Simulation summary

Formula  Space group  System  Theory  Remark  E_f [eV per atom]  expt.
Pb3SnZr2O9  Cmmm  -  LAK  doubtful: it includes the strain energy of another functional's geometry  -2.4  -
InVO4  Cmmm  -  DFT-r2SCAN  doubtful: it includes the strain energy of another functional's geometry  -2.1  -
MoRuSi  F-43m  -  DFT-PBEsol  -  -0.2  -
Ba2TiSnO6  Fm-3m  -  SevenNet-l3i5 (machine-learned potential)  -  -2.6  -
InGa3N4  P-43m  -  PET-OMat-S (machine-learned potential)  -  -0.3  -
In8P3As5  Amm2  ordering with Amm2 symmetry, 42% of pairs unlike  LAK  doubtful: it includes the strain energy of another functional's geometry  -0.4  -
K2TaNbO6  C2  -  DFT (LDA)  doubtful: it includes the strain energy of another functional's geometry  -2.8  -
RuCuAl4  I422  -  DFT-r2SCAN  doubtful: it includes the strain energy of another functional's geometry  -0.3  -
RuCoNi2  F-43m  -  PET-OMat-S (machine-learned potential)  -  0.2  -
AlN  P63/mmc  initially NiAs-type  PET-OMat-S (machine-learned potential)  -  -1.1  AlN (P63mc): formation enthalpy -76.5 kcal/mol (298 K)
C2GeSi5  Cm  -  PET-OMat-S (machine-learned potential)  -  0.4  -
SnZnSe2  R-3m  -  rev-vdW-DF2  -  -0.4  -
YSc5GaN7  Cm  -  DFT-PBEsol  -  -1.7  -
Hf2N  P42/mnm  -  revPBE  -  -1.2  -
ThBi2  P4/nmm  -  DFT-r2SCAN  -  -0.7  -
In3GaSb2As2  P3m1  -  DFT-PBEsol  -  -0.1  -
GaSbSe3  Pnma  -  PBEsol+D3(BJ)-ATM  doubtful: it includes the strain energy of another functional's geometry  -0.3  -
Mn2AsBr  P3m1  -  optB88-vdW  -  -0.2  -
MoN  I4/mmm  -  optB88-vdW  doubtful: it includes the strain energy of another functional's geometry  -0.5  MoN (phase not stated): formation enthalpy -70 kJ/mol
PbRuO3  Pm-3m  -  DFT-r2SCAN  -  -1.1  -
GaAlPSb  Pmm2  -  DFT (LDA)  -  -0.3  -
GaAlSb2  Cm  -  r2SCAN+D4  doubtful: it includes the strain energy of another functional's geometry  -0.2  -
MgGeO3  Cm  -  DFT-PBE  -  -1.9  MgGeO3 (phase not stated): formation enthalpy -1208.3 kJ/mol (298 K)
BeSiN2  P3m1  -  DFT-PBEsol  doubtful: it includes the strain energy of another functional's geometry  -1.2  -
Pb4SSe2Te  C2/m  -  PET-OMAD-S (machine-learned potential)  -  -0.5  -
PbSrHfZrO6  F-43m  -  DFT-PBE  -  -2.9  -
LaAl2Pb2  P-3m1  -  SevenNet-l3i5 (machine-learned potential)  -  -0.1  -
Li2TaNbO6  C2  -  DFT-PBE  doubtful: it includes the strain energy of another functional's geometry  -2.6  -
Cu4GaAl7  R3m  -  DFT-PBE  doubtful: it includes the strain energy of another functional's geometry  -0.2  -
Sn3Ge7C2  Cm  -  DFT-r2SCAN  -  0.5  -
NbMoSi4  Cmme  -  DFT-PBE  -  -0.5  -
VWO5  Pmn21  -  DFT-PBE  -  -2.2  -